Simulation summary

compound & system & method & remark & molecular adsorption energy (negative if bound) [eV] \\
\hline
amorphous SiO2 surface with an OH density of 4.1 nm⁻² & tricarbonyl(trimethylenemethane)ruthenium adsorbed on a full inhibitor layer of tris(dimethylamino)(methyl)silane (bound by SiMe(NMe2)3 + H* → SiC5H15N2* + C2H7N; 1.4 per nm²), less one molecule per cell,, 1.45 nm² supercell & HSE06-D3(BJ)//r²SCAN+rVV10 & not checked against measurements; one patch of a glass that a learned potential made; the slab has a lower form & -0.85 \\